Q: What does LDA give for K3NaH4 (Pm-3m) (remark: doubtful: it includes the strain energy of another functional's geometry)?
A: The excess enthalpy over a mechanical mixture of Fm3̄m NaH and Fm3̄m KH is 34.72 meV/atom.